Computed values

[r2SCAN] ScVO(BO₃) (Pnma, No. 62): cell volume per atom = 10.5 Å^3/atom